Computed values

| compound | theory | remark | result | experimental value |
|---|---|---|---|---|
| W (110) in contact with LiCl (001) | r²SCAN+rVV10 with HSE06 band edges | - | Schottky barrier height for electrons 3.60 eV | - |
| Hf(0001) on LiCl(001) (rock salt structure) | r²SCAN+rVV10 with HSE06 band edges | - | Schottky barrier height for electrons 3.11 eV | - |
| rhombohedral ZnGeO$_3$ (0001) with a 3C-Ag (111) overlayer | r²SCAN+rVV10 with HSE06 band edges | this method failed a lab check: a barrier's change between two metals on one substrate | Schottky barrier height for electrons 1.31 eV; Schottky barrier height for holes 3.15 eV | - |
| anti-Ruddlesden-Popper Na$_4$OI$_2$ (001) with a body-centered cubic Mo (110) overlayer, fit 2 | r²SCAN+rVV10 with HSE06 band edges | this method failed a lab check: a barrier's change between two metals on one substrate | Schottky barrier height for electrons 1.07 eV; Schottky barrier height for holes 2.65 eV | - |
| stannite-type Cu$_2$CdGeTe$_4$ (001) with a tetragonal CoGa$_3$ (001) overlayer | r²SCAN+rVV10 with HSE06 band edges | this method failed a lab check: a barrier's change between two metals on one substrate | Schottky barrier height for electrons 0.348 eV; Schottky barrier height for holes 0.177 eV | - |
| Fm-3m Ag(100) on Ia-3 Dy2O3(110) | r²SCAN+rVV10 with HSE06 band edges | this method failed a lab check: a barrier's change between two metals on one substrate; 4f levels left out | Schottky barrier height for electrons 2.32 eV; Schottky barrier height for holes 3.17 eV | - |
| Pm-3n V3Sn(100) on P42/mnm SnO2(100) | r²SCAN+rVV10 with HSE06 band edges | this method failed a lab check: a barrier's change between two metals on one substrate | Schottky barrier height for electrons -0.479 eV; Schottky barrier height for holes 3.33 eV | - |
| amorphous AlScO3 on GaN | r²SCAN with hybrid band edges | a learned potential made the glass; this method failed a lab check: barrier for electrons | conduction-edge offset (barrier for electrons) 2.13 eV | - |
| Pt(111) on ThO2(110) (fluorite structure) | r²SCAN+rVV10 with HSE06 band edges | - | Schottky barrier height for electrons 3.85 eV | - |
| amorphous Ta0.9La0.1O2.4 on GaN | r²SCAN with hybrid band edges | a learned potential made the glass; this method failed a lab check: barrier for electrons | conduction-edge offset (barrier for electrons) 1.29 eV | - |
| SiC (110) [F$\bar{4}$3m] with a cubic Ir (110) overlayer | r²SCAN+rVV10 with HSE06 band edges | this method failed a lab check: a barrier's change between two metals on one substrate | Schottky barrier height for electrons 0.875 eV; Schottky barrier height for holes 1.35 eV | Ir on SiC (4H): Schottky barrier for electrons = 1.35 eV (film, n-type epilayer, C-V) |
| P63/mmc Ti2InN(0001) on P-6m2 InSe(0001) | r²SCAN+rVV10 with HSE06 band edges | this method failed a lab check: a barrier's change between two metals on one substrate | Schottky barrier height for electrons 0.594 eV; Schottky barrier height for holes 0.507 eV | - |
| rhombohedral InF$_3$ (01$\bar{1}$2) with a hexagonal Cr$_2$AlC (0001) overlayer, fit 2 | r²SCAN+rVV10 with HSE06 band edges | this method failed a lab check: a barrier's change between two metals on one substrate | Schottky barrier height for electrons -0.208 eV; Schottky barrier height for holes 6.65 eV | - |
| Fm-3m Ir(111) on Fd-3m Ge(111) | r²SCAN+rVV10 with HSE06 band edges | this method failed a lab check: a barrier's change between two metals on one substrate | Schottky barrier height for electrons 0.786 eV; Schottky barrier height for holes -0.115 eV | Ir on Ge: Schottky barrier for electrons = 0.42 eV (300 K, n-type, highest reported value) |
| Ga (010) in contact with corundum-structured Al$_2$O$_3$ (0001) | r²SCAN+rVV10 with HSE06 band edges | - | Schottky barrier height for electrons 4.73 eV | - |
| 1L-SnO on a Co (0001) electrode | r²SCAN+rVV10 with HSE06 band edges | this method failed a lab check: a barrier's change between two contacts, against spectra | Schottky barrier height for electrons 1.56 eV; Schottky barrier height for holes 2.43 eV | - |
| NiSi on InGaP2(110) | r²SCAN with HSE06 band edges | this method failed a lab check: a barrier's change between two contacts on one III–V crystal; this method failed a lab check: a barrier's change between two nitrides or other such compounds on Si or Ge | Schottky barrier height for electrons 0.748 eV; Schottky barrier height for holes 0.985 eV | - |
| I4/mcm Fe2B(001) on P42/nmc HfO2(001) | r²SCAN+rVV10 with HSE06 band edges | this method failed a lab check: a barrier's change between two metals on one substrate | Schottky barrier height for electrons 1.84 eV; Schottky barrier height for holes 4.46 eV | - |
| rhombohedral AgScO$_2$ (01$\bar{1}$2) with a tetragonal Mo$_2$N (001) overlayer | r²SCAN+rVV10 with HSE06 band edges | this method failed a lab check: a barrier's change between two metals on one substrate | Schottky barrier height for electrons 1.01 eV; Schottky barrier height for holes 2.51 eV | - |
| Sr(001) on CaF2(110) (fluorite structure) | r²SCAN+rVV10 with HSE06 band edges | - | Schottky barrier height for electrons 1.64 eV | - |
| α-CaF$_2$ (111) with an orthorhombic CaAg (001) overlayer | r²SCAN+rVV10 with HSE06 band edges | this method failed a lab check: a barrier's change between two metals on one substrate | Schottky barrier height for electrons 2.05 eV; Schottky barrier height for holes 7.44 eV | - |
| trigonal Ge$_2$Sb$_2$Te$_5$ (0001) with an orthorhombic Cu$_2$SnTe$_3$ (101) overlayer | r²SCAN+rVV10 with HSE06 band edges | this method failed a lab check: a barrier's change between two metals on one substrate | Schottky barrier height for electrons 0.237 eV; Schottky barrier height for holes 0.0960 eV | - |
| amorphous Ge$_{0.5}$Nb$_{0.5}$O$_{1.37}$N$_{0.59}$ on top of 4H-SiC | r²SCAN with hybrid band edges | a learned potential made the glass; this method failed a lab check: barrier for electrons | conduction-edge offset (barrier for electrons) -0.225 eV | - |
| CuAu (101) in contact with La$_2$SiO$_5$ ($\bar{1}$01) | r²SCAN+rVV10 with HSE06 band edges | - | Schottky barrier height for electrons 3.30 eV | - |